Simulation summary

## NiAg2Cl6 [C2/m, monoclinic]
r2SCAN+U results
maximum magnetic moment on an individual atom: 1.68 Bohr magnetons
magnetisation μ_0M: 0.00 T
magnetic energy difference ΔE = E_other − E_FM (lowest-energy other order): -6 meV per magnetic atom

## Ti13Mn5Cu6O4 [Cm]
r²SCAN results
maximum magnetic moment on an individual atom: 3.34 Bohr magnetons
magnetisation μ_0M: 0.06 T
spin polarization ratio at the Fermi energy (absolute value): 4 %
magnetic energy difference ΔE = E_other − E_FM (lowest-energy other order): -42 meV per magnetic atom

## MoOBr2 [C2/c]
HSE06+D3 results
maximum magnetic moment on an individual atom: 1.29 Bohr magnetons
magnetisation μ_0M: 0.00 T

## Co8Mg3LiCsSi16O40F8 [C2, monoclinic]
r2SCAN+U+rVV10 results
remark: the magnetic order is undecided
maximum magnetic moment on an individual atom: 2.63 Bohr magnetons
magnetisation μ_0M: 0.29 T
magnetic energy difference ΔE = E_other − E_FM (lowest-energy other order): 0.0 meV per magnetic atom